Computed values

Calculations on Ba4H4At3Br (space group I4mm, No. 107) with DFT-r2SCAN yield a hole conductivity effective mass (directional harmonic mean) of 0.670 mₑ. With WC, we obtain for Ba2Ca2As2O (space group I4/mmm) a hole conductivity effective mass (directional harmonic mean) of 0.226 mₑ. With DFT-r2SCAN, we obtain for In3Ga2Al2Sb7 (space group R3m, No. 160) (remark: doubtful: the gap is so narrow that the bands may be inverted) a hole conductivity effective mass (directional harmonic mean) of 0.064 mₑ. With N12, we obtain for ScGaAl2O6 (space group R3m) a hole conductivity effective mass (directional harmonic mean) of 0.995 mₑ. With AM05, we obtain for CdSiF6 (space group Fm-3m, No. 225) (remark: doubtful) a hole conductivity effective mass (directional harmonic mean) of 4.032 mₑ. Calculations on In3Al2P4Sb (space group Imm2) with DFT-r2SCAN yield a hole conductivity effective mass (directional harmonic mean) of 0.359 mₑ. Calculations on Rb3NaAuICl2 (space group Pm, No. 6) with vdW-DF-cx yield a hole conductivity effective mass (directional harmonic mean) of 2.277 mₑ. Calculations on K2PdH6 (space group Fm-3m, No. 225) with MS1 (remark: doubtful) yield a hole conductivity effective mass (directional harmonic mean) of 3.015 mₑ. Calculations on HfSi2C3 (space group P3m1, No. 156) with optB88-vdW yield a hole conductivity effective mass (directional harmonic mean) of 2.260 mₑ. With DFT (LDA), we obtain for CuAu-ordered GaAlN2 (space group P-4m2) a hole conductivity effective mass (directional harmonic mean) of 0.546 mₑ. With DFT-r2SCAN, we obtain for Al2STe2 (space group I4_1md, No. 109) (remark: doubtful) a hole conductivity effective mass (directional harmonic mean) of 0.376 mₑ. With DFT-r2SCAN, we obtain for NaLi2As (space group Fm-3m, No. 225) a hole conductivity effective mass (directional harmonic mean) of 0.328 mₑ.